non-spin-polarized r2SCAN+rVV10//rev-vdW-DF2 gives the reaction SiClN(CH3)2* → N(CH3)2* + SiCl* on C54-TiSi2(111) (remark: the same calculation in rev-vdW-DF2 missed its lab check; these minima needn't be the lowest) a forward activation energy from the local minimum immediately preceding the transition state of 0.003 eV and an intrinsic reverse barrier from the local minimum adjoining the transition state on the product side of 0.716 eV. non-spin-polarized r2SCAN+rVV10//rev-vdW-DF2 predicts that *AlF$_{2}$ → *AlF + *F over Mo(321) (remark: the same calculation in rev-vdW-DF2 missed its lab check; these minima needn't be the lowest) has a forward activation energy from the local minimum immediately preceding the transition state of 0.047 eV and an intrinsic reverse barrier from the local minimum adjoining the transition state on the product side of 0.076 eV. non-spin-polarized r2SCAN+rVV10//rev-vdW-DF2 in VASP predicts that the reaction Me-amd* → CH3NC(CH3)NCH2* + H* on IrAl(110) (Me-amd: N,N'-dimethylacetamidinate) (remark: the same calculation in rev-vdW-DF2 missed its lab check; these minima needn't be the lowest) has a forward activation energy from the local minimum immediately preceding the transition state of 0.506 eV and an intrinsic reverse barrier from the local minimum adjoining the transition state on the product side of 0.730 eV. non-spin-polarized r2SCAN+rVV10//rev-vdW-DF2 predicts that the reaction Ru(dmpd)* + O* → Ru(CH3C(CH)CHC(CH2)CH3)* + OH* on Ru(10-15) (dmpd: 2,4-dimethylpentadienyl) (remark: the same calculation in rev-vdW-DF2 missed its lab check; these minima needn't be the lowest) has a forward activation energy from the local minimum immediately preceding the transition state of 1.422 eV and an intrinsic reverse barrier from the local minimum adjoining the transition state on the product side of 0.346 eV. non-spin-polarized r2SCAN+rVV10//rev-vdW-DF2 in VASP predicts that the reaction SiCl2F* → SiCl2* + F* on NiSi2(111) (remark: the same calculation in rev-vdW-DF2 missed its lab check; these minima needn't be the lowest) has a forward activation energy from the local minimum immediately preceding the transition state of 0.489 eV and an intrinsic reverse barrier from the local minimum adjoining the transition state on the product side of 0.696 eV. non-spin-polarized r2SCAN+rVV10//rev-vdW-DF2 in VASP predicts that COH(a) → OH(a) + C(a) on the rhodium (111) surface (remark: the same calculation in rev-vdW-DF2 missed its lab check; these minima needn't be the lowest) has a forward activation energy from the local minimum immediately preceding the transition state of 1.693 eV and an intrinsic reverse barrier from the local minimum adjoining the transition state on the product side of 1.104 eV. non-spin-polarized r2SCAN+rVV10//rev-vdW-DF2 in VASP predicts that the CH$_{3}$CH(CH$_{3}$)O* → CH$_{3}$CHCH$_{3}$* + O* reaction on Al$_{3}$Ti(110) (remark: the same calculation in rev-vdW-DF2 missed its lab check; these minima needn't be the lowest) has a forward activation energy from the local minimum immediately preceding the transition state of 0.822 eV and an intrinsic reverse barrier from the local minimum adjoining the transition state on the product side of 0.061 eV. non-spin-polarized r2SCAN+rVV10//rev-vdW-DF2 in VASP gives the dissociation step *CH$_{3}$N(CH)CH → *CH$_{3}$NCH + *CH on the (111) facet of Ir (remark: the same calculation in rev-vdW-DF2 missed its lab check; these minima needn't be the lowest) a forward activation energy from the local minimum immediately preceding the transition state of 0.703 eV and an intrinsic reverse barrier from the local minimum adjoining the transition state on the product side of 1.305 eV. non-spin-polarized r2SCAN+rVV10//rev-vdW-DF2 in VASP gives the reaction HCl* → Cl* + H* on MnP-type RhSi(011) (remark: the same calculation in rev-vdW-DF2 missed its lab check; these minima needn't be the lowest) a forward activation energy from the local minimum immediately preceding the transition state of 0.115 eV and an intrinsic reverse barrier from the local minimum adjoining the transition state on the product side of 1.557 eV. non-spin-polarized r2SCAN+rVV10//rev-vdW-DF2 predicts that the CNH* → CN* + H* reaction on NiSi(010) (remark: the same calculation in rev-vdW-DF2 missed its lab check; these minima needn't be the lowest) has a forward activation energy from the local minimum immediately preceding the transition state of 0.847 eV and an intrinsic reverse barrier from the local minimum adjoining the transition state on the product side of 1.126 eV. non-spin-polarized r2SCAN+rVV10//rev-vdW-DF2 in VASP gives *CHC → *C2 + *H over Cu(111) (remark: the same calculation in rev-vdW-DF2 missed its lab check; these minima needn't be the lowest) a forward activation energy from the local minimum immediately preceding the transition state of 1.386 eV and an intrinsic reverse barrier from the local minimum adjoining the transition state on the product side of 0.843 eV. non-spin-polarized r2SCAN+rVV10//rev-vdW-DF2 in VASP gives the dissociation of adsorbed AlH(CH$_{3}$)$_{2}$Br to adsorbed AlH(CH$_{3}$)Br and CH$_{3}$ on Al$_{3}$Ta(110) (remark: the same calculation in rev-vdW-DF2 missed its lab check; these minima needn't be the lowest) a forward activation energy from the local minimum immediately preceding the transition state of 0.059 eV and an intrinsic reverse barrier from the local minimum adjoining the transition state on the product side of 0.048 eV.